First-principles data

formula, symmetry, system, theory, result
Ga4PAs3, "Amm2, orthorhombic", +2.4% [100] uniaxial strain, SevenNet-l3i5 (machine-learned potential), strain energy 3.483 meV atom⁻¹; longitudinal stress in uniaxial tension (+) or compression (−) 2.041 GPa
ScGa2AlN4, Pm, +2% uniaxial strain along [010], GGA-PBE, strain energy 3.407 meV atom⁻¹; longitudinal stress in uniaxial tension (+) or compression (−) 4.492 GPa
TaWMo6, Pm, -0.5% biaxial strain in the (001) plane, EAM (force field), strain energy 1.108 meV atom⁻¹; mean in-plane stress (negative in compression) -2.243 GPa
TaSbO5, Pm, -0.8% biaxial strain in the (100) plane, DFT-LDA, strain energy 1.694 meV atom⁻¹; mean in-plane stress (negative in compression) -2.154 GPa
Nd2SbO2, "I4/mmm, tetragonal", ε_biax = -1% in the (110) plane, PET-OMat-S (machine-learned potential), strain energy 1.923 meV atom⁻¹; mean in-plane stress (negative in compression) -1.405 GPa
SnZrSr2O6, "I4/m, tetragonal", -0.8% [001] uniaxial strain, rigid-ion Morse (force field), strain energy 0.808 meV atom⁻¹; longitudinal stress in uniaxial tension (+) or compression (−) -2.394 GPa
GeSiO4, Cmmm, +3.38% shear strain between [001] and [100], rigid-ion Morse (force field), strain energy 6.789 meV atom⁻¹; shear stress τ 7.262 GPa
NiPd, "P-6m2, hexagonal", ε_biax = -0.75% in the (10-10) plane, MEAM (force field), strain energy 1.359 meV atom⁻¹; mean in-plane stress (negative in compression) -2.220 GPa